First-principles data

gas-phase dissociative ionization e⁻ + Si(nBu)F2 → SiF2⁺ + nBu + 2 e⁻ by CCSD(T)//ωB97X-D3(BJ) (remark: not checked against measurements) => thermochemical threshold energy at 0 K 12.39 eV